r2SCAN predicts that the (001) Hf15Sc13Nd2N30 surface (C2/m, no. 12) has a γ_surf of 2.51 J m-2.
r2SCAN gives the (010) surface of TaPd4PtAu4 (Cmmm) a work function of 5.08 eV.
PBEsol gives GaCuNi2 (I4/mmm, no. 139) a formation energy of -0.30 eV per atom.
Measurements on Dy2O3 (Ia-3) find a density of 8.1 g/cm³ (X-ray density). SCAN predicts that dysprosium oxide (Ia-3, no. 206) has a crystal density of 8.44 g/cm^3.
r2SCAN+rVV10 predicts that Mo3TaCsSe6S2 (P-6m2, no. 187) has a B0 of 34 GPa.
r2SCAN gives In5IrTh3 (P-62m, no. 189) a shear modulus G of 49 GPa and a modulus of elasticity in tension of 125 GPa.
r2SCAN predicts that Ni6IrIn (Fm-3m) has a cell volume per atom of 12.0 Å3/atom.
r2SCAN predicts that the (211) inverse perovskite InLa3N surface has a γ_surf of 1.02 J m-2.
HSE06 gives Fr2PbO2 (P-1) a theoretical electronic band gap of 2.60 eV.
HSE06 gives LiSc12N6H11F30 (P1, no. 1) a theoretical electronic band gap of 5.12 eV.
r2SCAN gives Pt7Sc16Ge8 (P1, no. 1) a formation energy of -1.06 eV per atom.
HSE06 gives HfThN2Te (I-4m2, no. 119) a HSE06 hole complexity factor of 11.3, a mh* in the lightest direction (HSE06) of 0.39 mₑ, a largest principal hole effective mass (HSE06) of 33.41 mₑ, a minimum vertical separation between the two highest valence bands near the VBM (HSE06) of 0.06 eV, an assured hole Fermi surface complexity factor (HSE06) of 7.3 and an assured m*_DOS,h (HSE06) of 2.11 mₑ.
r2SCAN predicts that WSi2N4 (R-3m, no. 166) has a formation energy of -1.10 eV per atom.
HSE06 predicts that Mn2Cu10Sb4S13 (I-42m, no. 121) has a theoretical smallest direct gap of 2.07 eV, a crystal density of 4.72 g/cm^3 and an energy relative to the most stable decomposition products of 16 meV atom⁻¹.
r2SCANh gives In16Ga15Si2P31 (P1) a formation energy of -0.42 eV per atom.
HSE06 predicts that Ba4NaSiS4 (I-4, no. 82) has a theoretical smallest direct gap of 1.97 eV and a theoretical band gap with SOC of 1.91 eV.